First-principles data

We ran PBEsol on a 2D sheet of WTe<sub>2</sub> (tungsten telluride) and found that its mean 2D Young's modulus is 97.81 N/m.